[DD-PBE0] Al in place of Hf at the (101) twin boundary in m-HfO2, charge -1, one solute atom per 0.82 nm² (remark: not checked against measurements; no finite-size charge correction): segregation energy from a substitutional site in bulk HfO2 (negative if bound) (most stable site) = -0.63 eV